## ZrTi6VN4 (Amm2), neutral Ti vacancy (site 2 of 3), 24-atom cell, from the pure elements
PBEsol results
defect formation enthalpy ΔHf: 3.98 eV

## SrLaZn2Si2 (P-3m1), (11-20) surface, 6.3 Å film
HSE06 results
work function Φ: 3.62 eV